First-principles data

r2SCAN meta-GGA predicts that Pt3TiZn2 (space group P4/mmm) has a formation energy of -0.76 eV/atom.
MS2 predicts that ThCr2Si2-type As2BaRh2 (+1% [001] uniaxial strain) has a density of states N(E) averaged over approximately E_F ± 0.2 eV of 0.565 states/eV per atom.